Computed values

Re₂CoSn₃ (Cmmm), with the lattice vectors of Mn₂CoSn₃ by PBEsol → lowest zone-centre optic mode frequency (negative when imaginary) -78.40 1/cm
Ag₂CdSiSe₃Te (Cm), +1.5% equibiaxial strain in (100) by r2SCAN → lowest zone-centre optic mode frequency (negative when imaginary) 27.64 1/cm
CaMgAu₂In₂ (P-3m1) by HSE06 → lowest zone-centre optic mode frequency (negative when imaginary) 42.71 1/cm
InBiO₄ (P2/c), +1.5% equibiaxial strain in (001) by PET-OMAD-S (machine-learned potential) → lowest zone-centre optic mode frequency (negative when imaginary) 101.7 1/cm